DFT results

compound & system & functional & remark & fraction of reflected electrons with conserved in-plane wavevector & interband share of electron reflection \\
\hline
Al adatom on fcc Cu(100), one per surface cell & slab cell with in-plane area A = 102 Å^2 & r2SCAN meta-GGA & not checked against measurements & 0.63 & 0.00 \\
fluorite CoSi2(110) with one adsorbed O atom per cell & 120 Å² surface cell & r2SCAN meta-GGA & not checked against measurements; the bare face reconstructs in this cell & 0.77 & 0.32 \\